{"compound": "SnZn₃Cs₂As₄", "space_group": "C222", "method": "r²SCAN+rVV10", "formation enthalpy [eV/atom]": -0.5}